First-principles data

| crystal | symmetry | case | theory | remark | result | expt. |
|---|---|---|---|---|---|---|
| KSrBr3 | Cmcm | (110) facet, 12.6-Å-thick slab | hybrid DFT (HSE06) | - | calculated smallest direct gap 5.027 eV | - |
| CoI3 | C2/m | - | hybrid DFT (HSE06) | - | calculated smallest direct gap 1.716 eV | - |
| InAl2Sb3 | Cc | (010) facet, 13.3-Å-thick slab | HISS+SOC | - | calculated smallest direct gap 1.736 eV | - |
| Ga2AlB2As5 | R3m | - | HSEsol | - | calculated smallest direct gap 0.906 eV; hole mass (harmonic mean over directions) 0.203 m_e | - |
| ordered Sn0.5Ge0.5S0.5Se0.5 | Pmmn | (100) facet, 4.0-Å-thick slab | HISS | - | calculated smallest direct gap 2.260 eV | - |
| SbVO4 | P21/c | (001) surface, 5.2 Å film | hybrid DFT (HSE06) | not the ground state | calculated smallest direct gap 2.602 eV; largest spin moment on one atom 0.000 μB | - |
| ScAg2InO4 | P-3m1 | (10-10) facet, 5.6-Å-thick slab | DFT-PBEsol | - | calculated smallest direct gap 1.721 eV | - |
| Pb4SnTe5 | I4/mmm | (110) facet, 9.6-Å-thick slab | DFT (r2SCAN) | - | calculated smallest direct gap 0.905 eV | Pb0.8Sn0.2Te (alloy, Fm-3m): band gap = 0.21 eV (300 K, p-type, electrolyte contact, near-surface region, capacitance-voltage extrapolation) |